Computed values

| Crystal | Case | Method | Shortest bond from adsorbate S to surface In [Å] | Largest change in S-H bond length on adsorption [Å] |
|---|---|---|---|---|
| EtSH adsorbed on bare InP(110) | coverage 0.68 per nm², intact | r²SCAN+rVV10 | 2.73 | 0.011 |